[B3LYP] cadmium selenide (CdSe) (Fm-3m): net magnetic moment μ = 0.0 μ_B/atom